Calculated properties

compound & space group & theory & remark & ΔH$_{mix}$ relative to In$_4$AlP$_5$ (Imm2) and In$_4$AlN$_5$ (Imm2) [meV per atom] \\
\hline
Al1 In4 N3 P2 & Imm2 & MS-PBEl & - & 151.1 \\
Al1 In4 N2 P3 & Cm & HISS & doubtful: it includes the strain energy of another functional's geometry & 130.3 \\